First-principles data

15R-ZnS (R3m), (11-20) surface, 7.6 Å film by PBEsol+D3(BJ) -> EA 3.52 eV; vs lab value: ZnS (cubic, F-43m): electron affinity 3.9 eV (298 K)
Ru (Fm-3m) by r²SCAN -> electronic density of states near the Fermi level (within about 0.4 eV) 0.999 states/eV per atom
TaSiC2(10-10) (P63mc, No. 186), 5.6 Å slab by GGA-PBE -> E_surf 1.65 J m-2
HfSn2GeO8 (P-1) by SevenNet-l3i5 (machine-learned potential) -> bulk modulus K 190 GPa